Simulation summary

crystal  space group  system  functional  remark  result
MnFe4Pt4Ni  #99  platinum-site gold (Au_Pt) (site 3 of 4), 12.5% Au  PBEsol  not the ground state  DOS near E_F (about ±0.4 eV) 0.824 states/eV per atom; spin polarisation in the vicinity of the Fermi level -33.99 %; total spin magnetic moment of the cell 33.48 μB; highest spin magnetic moment among all atomic sites 3.376 μB
Ti2IrAl3  #194  iridium-site ruthenium (Ru_Ir), 1 in 6  PBEsol  -  DOS near E_F (about ±0.4 eV) 0.930 states/eV per atom; spin polarisation in the vicinity of the Fermi level 1.17 %; total spin magnetic moment of the cell 6.29 μB; highest spin magnetic moment among all atomic sites 0.424 μB
PtAu  #129  neutral nitrogen in an interstitial position (N_i), 36-atom cell  HISS  -  DOS near E_F (about ±0.4 eV) 0.404 states/eV per atom
Fe2P-type Pd2Ge  -  palladium-site aluminum (Al_Pd) (4-fold site), 16.7% Al  r2SCAN+SOC  -  DOS near E_F (about ±0.4 eV) 0.404 states/eV per atom
TiCo2Al5  #139  neutral cobalt-on-aluminum antisite defect (Co_Al) (12-fold site), 32-atom cell  PBEsol  -  DOS near E_F (about ±0.4 eV) 0.615 states/eV per atom; spin polarisation in the vicinity of the Fermi level -5.48 %; total spin magnetic moment of the cell 1.053 μB; highest spin magnetic moment among all atomic sites 1.116 μB
Mg4Pd5Cu  #123  palladium-site silver (Ag_Pd) (next to 4 Cu, 4 Mg and 6 Pd), 1 in 20  r2SCAN  -  DOS near E_F (about ±0.4 eV) 0.292 states/eV per atom
PdNi7  Fm-3m  -  PBEsol  -  DOS near E_F (about ±0.4 eV) 1.514 states/eV per atom; highest spin magnetic moment among all atomic sites 0.720 μB
Ru2CoNiAl4  #65  -  r2SCAN+rVV10  -  DOS near E_F (about ±0.4 eV) 0.311 states/eV per atom
L10 NbIr  -  niobium-site molybdenum (Mo_Nb), 1 in 16  HSE06  -  DOS near E_F (about ±0.4 eV) 0.586 states/eV per atom
ScZrS3  #188  -  HISS  -  DOS near E_F (about ±0.4 eV) 0.196 states/eV per atom
Pd3S4  #227  sulfur-site selenium (Se_S), 1 in 32  AM05  -  DOS near E_F (about ±0.4 eV) 0.457 states/eV per atom
Au2Zn3Sn2  P63/mmc  neutral Au interstitial, 42-atom cell  vdW-DF-C09  doubtful: a label or description may not fit the structure that was computed  DOS near E_F (about ±0.4 eV) 0.307 states/eV per atom
CrFeRh14  #123  rhodium-site platinum (Pt_Rh) (site 2 of 5), 1 in 28  r2SCAN  doubtful  DOS near E_F (about ±0.4 eV) 1.143 states/eV per atom; spin polarisation in the vicinity of the Fermi level 7.89 %; total spin magnetic moment of the cell 7.886 μB; highest spin magnetic moment among all atomic sites 3.425 μB
La2RhIn8  #123  indium-site silver (Ag_In) (site 2 of 3), 6.25% Ag  HSE06  doubtful: the average over energy may be far from the value at the Fermi level itself, and can even change the other way  DOS near E_F (about ±0.4 eV) 0.349 states/eV per atom
Al2NP  P-4m2  -  LDA  -  DOS near E_F (about ±0.4 eV) 0.149 states/eV per atom
La2Fe2GeSi  P4mm  Ga substituting for Si, 1 in 4  HSE06  -  DOS near E_F (about ±0.4 eV) 0.651 states/eV per atom
VNi2Si3  #160  silicon-site arsenic (As_Si) (site 2 of 3), 1 in 12  PBEsol  -  DOS near E_F (about ±0.4 eV) 0.524 states/eV per atom
Ca2AgGa6Sn  #115  neutral calcium vacancy (V_Ca), 30-atom cell  HSE06  -  DOS near E_F (about ±0.4 eV) 0.225 states/eV per atom
Zr5SnSb2  #15  -  r2SCAN+SOC  -  DOS near E_F (about ±0.4 eV) 0.723 states/eV per atom
Ti2WPd3Ge3  #38  -  OFR2  -  DOS near E_F (about ±0.4 eV) 0.734 states/eV per atom
PtAg7  Fm-3m  neutral Ag vacancy (next to 10 Ag and 2 Pt), 32-atom cell  r2SCAN  -  DOS near E_F (about ±0.4 eV) 0.240 states/eV per atom
MgLaAgSi2  #119  neutral silver vacancy (V_Ag), 25-atom cell  r2SCAN  -  DOS near E_F (about ±0.4 eV) 0.346 states/eV per atom
MoPt9In2  #123  neutral platinum vacancy (V_Pt) (site 2 of 4), 24-atom cell  PBEsol  -  DOS near E_F (about ±0.4 eV) 0.612 states/eV per atom
Ti4Rh2Pt2Cu3AgAl4  #121  -  r2SCAN-L  -  DOS near E_F (about ±0.4 eV) 0.574 states/eV per atom
Pd2AuAl  #123  palladium-site copper (Cu_Pd), 1 in 16  r2SCAN  -  DOS near E_F (about ±0.4 eV) 0.304 states/eV per atom
Sc2C  #164  scandium-site calcium (Ca_Sc), 1 in 18  TM  -  DOS near E_F (about ±0.4 eV) 0.760 states/eV per atom
trigonal BaSi2  -  barium-site tantalum (Ta_Ba), 11.1% Ta  WC  -  DOS near E_F (about ±0.4 eV) 0.435 states/eV per atom
Nb5B2P  #69  phosphorus-site carbon (C_P), 1 in 4  r2SCAN  doubtful: the average over energy may be far from the value at the Fermi level itself, and can even change the other way  DOS near E_F (about ±0.4 eV) 0.264 states/eV per atom
La3Pd2Si2N3  I4/mmm  -  HSEsol  -  DOS near E_F (about ±0.4 eV) 0.269 states/eV per atom
Ta2Si  I4/mcm  Nb substituting for Si, 1 in 8  MVS  -  DOS near E_F (about ±0.4 eV) 0.635 states/eV per atom
Sr2RuCoSi2  #115  -  OFR2  -  DOS near E_F (about ±0.4 eV) 0.576 states/eV per atom
Ti8C5  #166  titanium-site rhodium (Rh_Ti) (3-fold site), 1 in 16  PBEsol  -  DOS near E_F (about ±0.4 eV) 0.515 states/eV per atom